Calculated properties

Compound; System; Theory; Remark; Dopant or impurity segregation energy, bulk Mo substitutional site as zero (negative if trapped) [eV]
W at the Σ13 (510)[001] symmetric tilt grain boundary in bcc Mo; substituting for Mo 2.2 Å from the boundary plane, one solute atom per 0.76 nm²; r2SCAN; this method missed its lab check; 0.07